Computed values

r2SCAN predicts that tetragonal BeZnSn2As4 (space group I-4, No. 82) has a magnetization M of 0.00 μ_B/atom.
r2SCAN predicts that monoclinic RuPdP6 (space group C2/m, No. 12) has a magnetization M of 0.00 μ_B/atom.
r²SCAN+D4 predicts that tetragonal Cd2OF2 (space group P-4m2, No. 115) has a magnetization M of 0.00 μ_B/atom.
r2SCAN gives Lu3Ni4Ir2B3 (space group C2) a magnetization M of 0.00 μ_B/atom.
r2SCAN predicts that cubic Li2BeH4 (lithium tetrahydroberyllate) (space group Fd-3m, No. 227) has a magnetization M of 0.00 μ_B/atom.
PBE gives Mg2CoH6 (space group Fm-3m) a magnetization M of 0.00 μ_B/atom.
r2SCAN predicts that monoclinic AgP8I (space group Pm, No. 6) has a magnetization M of 0.00 μ_B/atom.
HSE06 predicts that orthorhombic NaCaInSb2 (space group Cmc21, No. 36) has a magnetization M of 0.00 μ_B/atom.
r2SCAN gives tetragonal BePtSe2 (space group P42/mmc, No. 131) a magnetization M of 0.00 μ_B/atom.
r2SCAN predicts that AlB2-type TaB2 (space group P6/mmm) has a magnetization M of 0.00 μ_B/atom.
r²SCAN+rVV10 predicts that tetragonal BeCl2 (beryllium chloride) (space group P-4m2, No. 115) has a magnetization M of 0.00 μ_B/atom.
r2SCAN gives orthorhombic K2BaMgAs2 (space group Pmc21, No. 26) a magnetization M of 0.00 μ_B/atom.